Calculated properties

Formula, Symmetry, Functional, Result
CFSr, "C2/m, monoclinic", RPA@r²SCAN, formation enthalpy -2.20 eV/atom
Br6SbTl, "C2/m, monoclinic", hybrid DFT (HSE06), theoretical VBM–CBM gap 1.62 eV